DFT results

A15 Nb3Os [Pm-3n] by revPBE → formation energy -0.3 eV atom⁻¹
ordered Ta0.5Nb0.5Ir3 [Fm-3m, cubic] by PET-OMAD-S (machine-learned potential) → formation energy -0.6 eV atom⁻¹
antiperovskite CdNi3N by MACE-MPA-0 (machine-learned potential) → formation energy 0.0 eV atom⁻¹
NaAlSi [P4/nmm] by DFT-LDA → formation energy -0.1 eV atom⁻¹
CuCaN [P6_3/mmc, hexagonal] by GGA-PBEsol → formation energy -0.3 eV atom⁻¹
Cu2InGaO4 [R-3m] by DFT-LDA → formation energy -1.4 eV atom⁻¹
ordered KMg0.5Zn0.5F3 [Fm-3m, cubic] by WC → formation energy -3.1 eV atom⁻¹
NaCl-type CdSe by GGA-PBEsol → formation energy -0.5 eV atom⁻¹ [lab value: CdSe (P63mc): formation enthalpy = -136.1 kJ/mol (298 K)]